DFT results

RbKPt₂O₄ (rubidium potassium platinum oxide) (Amm2, No. 38), (010) surface, 4.7 Å film / r2SCAN (remark: doubtful) / work function φ: 3.1 eV
Fe4ZnGa (C2/m), (010) surface, 4.0 Å film / PBEsol+SOC / work function φ: 4.7 eV